First-principles data

Task: estimate the DFT (r2SCAN) result for the hexagonal Mn-Rh-Sn compound MnRhSn(10-12) surface (#194).
Answer: work function Φ 4.38 eV

Task: estimate the DFT-PBEsol result for the (100) surface of BaAlGe3 (I4mm).
Answer: work function Φ 3.48 eV

Task: estimate the DFT (r2SCAN) result for the (141) surface of TiV2B4 (Immm).
Answer: work function Φ 4.08 eV

Q: What does DFT (r2SCAN) give for the tetragonal Ta-Ru compound Ta3Ru(101) surface (#123)?
A: The work function Φ is 3.86 eV.

Q: What does DFT (r2SCAN) give for the (211) surface of alpha-ZrSi (Pnma)?
A: The work function Φ is 3.70 eV.

Q: What does DFT (r2SCAN) give for the monoclinic LaSeS(012) surface (#14)?
A: The work function Φ is 3.93 eV.

Q: What does DFT (r2SCAN) give for the rhombohedral Ti3ON(2-1-16) surface (#148)?
A: The work function Φ is 2.83 eV.

Q: What does DFT (r2SCAN) give for the (112) surface of Zr5Cu4 (I4/mmm)?
A: The work function Φ is 3.43 eV.

Task: estimate the r²SCAN+rVV10 result for the (01-15) surface of Y4N3S (R-3m).
Answer: work function Φ 2.61 eV

Q: What does r²SCAN+rVV10 give for the tetragonal Ta-Au compound TaAu2(001) surface (#139)?
A: The work function Φ is 5.26 eV.

Q: What does DFT (r2SCAN) give for the (110) surface of Li4SiSb3 (Im-3m)?
A: The work function Φ is 3.74 eV.

Task: estimate the DFT (r2SCAN) result for the tetragonal Mn2B2H(105) surface (#141).
Answer: work function Φ 4.83 eV

Q: What does DFT (r2SCAN) give for the (110) surface of LiCoBeSi (F-43m) (no spin)?
A: The work function Φ is 3.75 eV.

Task: estimate the DFT (r2SCAN) result for the orthorhombic cobalt phosphide Co3P(131) surface (#63).
Answer: work function Φ 4.97 eV

Task: estimate the DFT (r2SCAN) result for the (211) surface of SrNiH3 (Pm-3m) (no spin).
Answer: work function Φ 2.66 eV

Task: estimate the DFT-PBEsol result for the (001) surface of Ti5Sn2H8 (P4/mmm).
Answer: work function Φ 4.80 eV